We ran PBE on NSc [No. 225] and found that its density of states at the Fermi level is 0.021 states/eV per atom.
We ran vdW-DF-C09 on MnCoPtNi [Pmmm] and found that its density of states at the Fermi level is 1.010 states/eV per atom, its mean Fermi velocity is 2.843 10⁵ m/s, its spin polarisation near the Fermi level is 39.79 % and its largest spin moment on one atom is 2.640 μB.
We ran LDA on FeNbSe4 [No. 8] (+1% biaxial strain in the (100) plane, other dimensions held) and found that its density of states at the Fermi level is 0.360 states/eV per atom.
We ran LDA on AlC2PbY6 [No. 123] (-3% biaxial strain in the (001) plane) and found that its density of states at the Fermi level is 0.306 states/eV per atom, its energy relative to the unstrained cell is 30.49 meV/atom and its mean in-plane stress, positive in tension is -7.742 GPa.
When COPbV [No. 156] (+0.75% shear strain between [1-100] and [0001]) is calculated with PBEsol, the density of states at the Fermi level is 0.199 states/eV per atom, the mean Fermi velocity is 5.228 10⁵ m/s, the energy relative to the unstrained cell is 0.022 meV/atom and the shear stress is 0.050 GPa.
We ran r2SCAN on γ'-MoC [P63/mmc] (on the lattice of MoN) (remark: doubtful) and found that its density of states at the Fermi level is 0.318 states/eV per atom.
We ran PBE on a 2D form of NbS2 (+2% biaxial strain in its plane) and found that its density of states at the Fermi level is 0.987 states/eV per atom and its mean in-plane stress, positive in tension is 2.774 N/m.
When a sheet of SnCuO2 is calculated with LDA, the density of states at the Fermi level is 0.224 states/eV per atom.
When CsCl-type MnNi (at 4 GPa) is calculated with PBEsol, the density of states at the Fermi level is 0.791 states/eV per atom, the mean Fermi velocity is 3.542 10⁵ m/s, the spin polarisation near the Fermi level is -69.50 % and the largest spin moment on one atom is 3.391 μB.
When N2NbV [No. 187] (+3% biaxial strain in the (11-20) plane, other dimensions held) is calculated with PBEsol, the density of states at the Fermi level is 0.318 states/eV per atom and the mean Fermi velocity is 2.904 10⁵ m/s.
We ran rev-vdW-DF2 on ReS2Se2W [No. 187] (+2% uniaxial strain along [1-100]) and found that its density of states at the Fermi level is 0.483 states/eV per atom.
We ran TPSS on Ge2PbSi [No. 156] (at 3 GPa) and found that its density of states at the Fermi level is 0.208 states/eV per atom and its mean Fermi velocity is 4.572 10⁵ m/s.